[GGA-PBEsol] perovskite-phase BaZrO₃ with 1 zinc and 2 tantalum co-substituted for zirconium in every 8 formula units, minimum-energy configuration among those examined, no residual stress, sp. gr. P4/m (remark: not checked against measurements): lowest zone-center optical phonon (40-atom cell, no LO-TO splitting) = 37 cm-1, highest zone-center optical phonon (40-atom cell, no LO-TO splitting) = 811 cm-1
[optB88-vdW//rev-vdW-DF2] 1,5-cyclooctadiene* + O* → cyclo[CCH₂CH₂CHCHCH₂CH₂CH]* + OH* over Rh(100), cod: 1,5-cyclooctadiene (remark: not checked against measurements): reaction energy (each species adsorbed separately) = -0.30 eV
[GGA-PBEsol] Al diffusion along the coincidence interface of Ru(0001) with Si-terminated 3C-SiC(111), surface cell ratio 4:3, misorientation 30°, ε1 = 1.4% and ε2 = 1.4% in SiC (remark: the same calculation in r2SCAN missed its lab check; an idealized interface; metastable, as the host can rebuild around the defect): migration barrier of the Al interstitial or interstitialcy (along [2-1-10]) = 1.06 eV, migration barrier of the Al interstitial or interstitialcy (along [01-10]) = 1.06 eV
[HSE06 + one-dimensional multiphonon theory] alpha-quartz SiO2 (space group P3221), N on O's site next to interstitial Li, net spin 1 μB at charge +1 and 0 μB at charge 0 (remark: such values missed their lab check badly, and real capture can be far faster): direct multiphonon capture cross-section at 300 K (hole capture at charge 0) = 3.5e-18 cm², direct multiphonon capture cross-section at 150 K (hole capture at charge 0) = 3.3e-18 cm², direct multiphonon capture cross-section at 450 K (hole capture at charge 0) = 4.7e-18 cm², direct multiphonon capture coefficient at 300 K (hole capture at charge 0) = 2e-11 cm³/s, activation energy of the capture cross-section near 300 K (hole capture at charge 0) = 0.01 eV
[DD-PBE0 on HSE06 geometries] m-hafnium oxide, Nb incorporated on the Hf sublattice paired with Si incorporated on the Hf sublattice (Nb_Hf–Si_Hf), Q = -1, S = 1, ~C1: net spin on all the Hf atoms = 0.10 electrons, net spin on all the Nb atoms = 1.46 electrons, net spin on all the O atoms = 0.42 electrons, net spin on all the Si atoms = 0.02 electrons
[DD-RSH-CAM] hexagonal molybdenum ditelluride, Be incorporated on the Mo sublattice (Be_Mo) (remark: a charge may not be stable): transition level above valence band (-1/-2) = 0.86 eV, transition level below conduction band (-1/-2) = 0.28 eV
[r2SCAN+rVV10] adsorbate-free (100) surface of Si₀.₅Ge₀.₅ with p(2×2)-ordered tilted dimers, surface Si atom (bonded to Si and 2 Ge, and to C of the adsorbate; 0.5 Å below the adsorbate-free surface's top heavy atom) beside intact adsorbed hexafluorobutadiene, surface coverage 0.82 nm⁻² (remark: one random arrangement of the alloy): bond length Si-Si = 2.35 Å, shortest bond length Si-Ge = 2.39 Å, longest bond length Si-Ge = 2.40 Å, bond length Si-C (to the adsorbate) = 1.95 Å
[r²SCAN] ZrN (space group Fm-3m), in compression along [100], other stresses relaxed: transverse strain (along [010], at 0.8% compressive strain) = 0.1 %, transverse strain (along [010], at 2% compressive strain) = 0.4 %, transverse strain (along [010], at 4% compressive strain) = 0.8 %, transverse strain (along [010], at 6% compressive strain) = 1.2 %, transverse strain (along [010], at 8% compressive strain) = 1.6 %, transverse strain (along [010], at 10% compressive strain) = 2.2 %
[optB88-vdW//rev-vdW-DF2] SiH₂OH* → SiH₂* + OH* on Si-terminated Mo₅Si₃(110) (remark: not checked against measurements): reaction energy (each species adsorbed separately) = 0.33 eV
[PBEsol on HSE06 geometries] ZrSiO4 (space group I41/amd), N on O's site next to a vacancy of O, charge 0, spin 1/2, about Cs symmetry, nucleus: Zr with 1 N at 2.11 Å and 7 O at 2.14 to 2.34 Å, 3.55 Å from the atom with the most spin (remark: this charge is never the stable one): quadrupole coupling eQVzz/h of ⁹¹Zr = -31.8 MHz, net spin on the atom (in its Voronoi cell) = 0.026 electrons
[r2SCAN with semicore states] amorphous In-Ga-Zn oxide (In:Ga:Zn = 1:1:4), Ga atom (bonded to 4 O at 1.80 to 1.84 Å), defect-free, quenched sample 5 (remark: such values missed their lab check; a learned potential made the glass): quadrupole coupling C_Q of ⁷¹Ga = -13.7 MHz
[r²SCAN] indium gallium oxide (amorphous, 1 In per 5 Ga), Ga atom (bonded to 4 O; 3.57 Å from the defect) at an O vacancy (charge 0; the missing O was bonded to 2 In and 2 Ga; nearest metals Ga at 1.0 Å, Ga at 2.2 Å, In at 2.2 Å, In at 2.8 Å and Ga at 3.2 Å) (remark: such values missed their lab check; a learned potential made the glass): quadrupole coupling C_Q of ⁷¹Ga = 20.8 MHz, field-gradient asymmetry η = 0.81
[r2SCAN with semicore states] indium gallium oxide (amorphous, 1 In per 1 Ga), O atom (bonded to 3 In at 2.02 to 2.09 Å), pristine, quenched model 6 (remark: such values missed their lab check; a learned potential made the glass): quadrupole coupling C_Q of ¹⁷O = 4.46 MHz
[rev-vdW-DF2//r2SCAN+rVV10] otherwise H-covered Si(110), reaction SiH3Cl(g) → SiH3* + Cl* (dissociative adsorption) at two top atoms that face each other across a trough (bare Si and bare Si), 1.25 nm² cell (remark: r2SCAN+rVV10 missed its lab check on barriers): activation barrier (from the adsorbed state) = 0.22 eV, transition-state energy (relative to the separated reactants) = -0.02 eV, reverse barrier = 2.33 eV, overall barrier (largest rise from any state to a later one) = 0.22 eV
[optB86b-vdW on r2SCAN geometries] tungsten disilicide (WSi₂) (space group I4/mmm), Re diffusion by exchange with a vacancy, occupying the W lattice site, associated with a missing W atom (remark: not checked against measurements; may not be converged with the cell's size; a structure wasn't relaxed in its final electronic state): solute-vacancy binding energy (positive if they attract) = 0.13 eV
[r²SCAN] amorphous Ga-Zn oxide (Ga:Zn = 2:1), Ga atom (bonded to 4 O; to 5 O without the defect; 2.15 Å from the defect) at interstitial H (charge -1; as a hydroxyl; nearest metals Ga at 2.2 Å, Ga at 2.2 Å, Zn at 2.4 Å, Ga at 2.9 Å and Ga at 3.1 Å) (remark: not checked against measurements; a learned potential made the glass; metals trap two of the electrons; without the cell's charged background, about 0.2 eV higher per unit of positive charge; with the core hole its sign may differ): initial-state Ga 1s binding-energy shift (relative to its element's mean in the defect-free film) = 0.25 eV, initial-state Ga 1s binding-energy shift (relative to the same atom without the defect) = 0.18 eV
[r²SCAN] Mg on Ga's site near the interface of amorphous SiO2 on amorphous InGaZnO4, 2.7 Å into the amorphous InGaZnO4 from interface 1 (remark: one site in one model; the glass itself may hold the carrier; involves a charge at which the stack's own anions bond to each other; the same calculation in HSE06 missed its lab check): transition level above valence band of amorphous InGaZnO4 (+1/-1) = 0.29 eV
[DD-PBE0 on HSE06 geometries] monoclinic ZrO2 (space group P21/c), Al on Zr's site next to N on O's site, charge +1, spin 1/2, on the O site with 3 Zr at a mean 2.09 Å, about C1 symmetry (remark: this charge is never the stable one): net spin on all the Al atoms = 0.00 electrons, net spin on all the N atoms = 0.78 electrons, net spin on all the O atoms = 0.21 electrons, net spin on all the Zr atoms = 0.00 electrons
[TASK] O vacancy near the nitrided SiO₂/Si(001) interface, d = 0.9 Å into Si from interface 1, 2 bonded Si neighbours (remark: one site in one model; shallow levels aren't counted): stable charge across the gap of Si = 0.00 e
[HISS] O monovacancy close to the am-SiO₂/beta-Ga₂O₃(2̄01) heterointerface, 1.0 Å into the β-Ga2O3 from interface 1, at a site bonded to 3 Ga + 1 Si (remark: one site in one model; a metastable level in HSE06; the same calculation in HSE06 missed its lab check): transition level above valence band of β-Ga2O3 (+1/0) = 4.21 eV
[PW6B95-D3(BJ)//ωB97X-D3(BJ)] reactant complex of the gas-phase ligand exchange TiCpCl3 + Zn(C2H5)2 → Ti(C2H5)CpCl2 + Zn(C2H5)Cl, singlet state (remark: not checked against measurements): enthalpy at 298 K relative to the separated reactants = -32.6 kJ/mol
[r2SCAN + T-matrix] 3C-SiC (space group F-43m), W on Si's site, charge +2 (remark: not checked against measurements; the defect's scattering is probably a little low; a charged defect's resonance can depend on the cell's size): lowest resonant phonon-scattering frequency (sharp or broad, from the scattering phase shifts) = 4.2 THz
[ωB97X-D3(BJ)] gaseous Cu(vtms)(OOH), vtms: vinyltrimethylsilane, SiC5H12: dipole moment = 4.18 D
[r²SCAN] amorphous Ga-Zn oxide (Ga:Zn = 1:1), Zn atom (bonded to 3 O and 1 H; to 4 O without the defect; 1.67 Å from the defect) at an O vacancy holding two H (charge 0; as two H on metals; the missing O was bonded to 2 Ga and 1 Zn; nearest metals Ga at 1.7 Å, Ga at 2.9 Å, Ga at 3.1 Å, Zn at 3.6 Å and Ga at 3.7 Å) (remark: not checked against measurements; a learned potential made the glass; includes a lasting rearrangement of the glass; with the core hole its sign may differ): initial-state Zn 1s binding-energy shift (relative to its element's mean in the defect-free film) = 0.31 eV, initial-state Zn 1s binding-energy shift (relative to the same atom without the defect) = 0.18 eV